Calculations on KAl(NH2)4 (C2221) with DFT-r2SCAN yield an elastic stiffness constant C44 of 7.0 GPa, an elastic stiffness constant C55 of 10.1 GPa and an elastic stiffness constant C66 of 10.0 GPa.